Simulation summary

formula; symmetry; lab value; method; remark; result
TiO2; I4/mmm; TiO2 (rutile, P42/mnm): density 4.23 g/cm³ (natural mineral), cohesive energy 6.63 eV per atom; r²SCAN; -; "ρ_calc 3.73 g/cm^3; formation energy ΔE_cp relative to the most competing phases 44 meV per atom; atomization energy per atom 6.74 eV/atom"
NaI(110) grown on Li2AgSb(110), coincidence cell 3; -; -; r2SCAN+rVV10; -; "work of separation W_sep 0.691 J/m²; shortest interatomic distance across the interface 2.90 Å; interface dipole barrier -1.27 eV"
P-3m1 CaMg2N2(0001) on P63/mmc BN(0001); -; -; r2SCAN+rVV10 with HSE06 band edges; -; "valence-band edge of CaMg2N2 above that of BN 3.85 eV; conduction-band edge of CaMg2N2 above that of BN 1.64 eV"
ScAlN2(010) [wurtzite (10-10)] with a SnO2(100) overlayer; -; -; r2SCAN+rVV10 with HSE06 band edges; -; "valence-band edge of SnO2 above that of ScAlN2 -1.47 eV; conduction-band edge of SnO2 above that of ScAlN2 -2.83 eV"
F-43m InP(110) on Pbam Ca2SnO4(010); -; -; r2SCAN+rVV10 with HSE06 band edges; -; "valence-band edge of InP above that of Ca2SnO4 2.09 eV; conduction-band edge of InP above that of Ca2SnO4 -1.00 eV"
tetragonal perovskite strontium tantalum oxynitride; -; -; r²SCAN; -; B_0 196 GPa
Pnnm OsSb2(010) on Pnnm RuSb2(010), fit 3; -; -; r2SCAN+rVV10 with HSE06 band edges; -; "valence-band edge of OsSb2 above that of RuSb2 -0.140 eV; conduction-band edge of OsSb2 above that of RuSb2 0.223 eV"
hexagonal Co(0001)/HgF2(111) stack; -; -; r2SCAN+rVV10 with HSE06 band edges; this method failed a lab check: a barrier's change between two metals on one substrate; "electron injection barrier -0.0484 eV; hole injection barrier 2.53 eV"